DFT results

Formula & Symmetry & Theory & Result \\
\hline
monoclinic AgPtTeO6 & C2/c, #15 & r²SCAN shifted to the HSE06 gap & static refractive index n(0) 3.07; ε_∞ 9.41; index of refraction n for 589 nm light 1.69; long-wavelength birefringence 0.701; birefringence at 589 nm 0.898; lowest photon energy with direct absorption coefficient α_dir ≥ 1 μm⁻¹ 1.36 eV \\
Ca2IrZnN & P4/mmm & DFT-r2SCAN & principal component of the electric field gradient at the calcium site -3.68 ×10²¹ V/m²; EFG asymmetry parameter η at the Ca site 0.85; Ca NQCC (absolute value) 3.63 MHz; highest nuclear quadrupole resonance frequency of calcium 0.717 MHz; principal component of the electric field gradient at the zinc site -4.64 ×10²¹ V/m²; EFG asymmetry parameter η at the Zn site 0.00 \\